DFT results

Calculations on monoclinic SrZrP₂O₈ (C2/m, No. 12) with GGA-PBEsol yield a compression modulus of 63 GPa.